DFT results

DFT (PBEsol) predicts that Si3CSn2 (P3m1) (+1.5% biaxial strain in the (0001) plane) has a density of states within about 0.2 eV of the Fermi level of 0.145 states/eV per atom, an energy relative to the unstrained cell of 4.444 meV/atom and a mean in-plane stress, positive in tension of 2.443 GPa.

DFT (LDA) predicts that BiSbTe$_3$ (R3m) has a volume of 32.2 Å³/atom.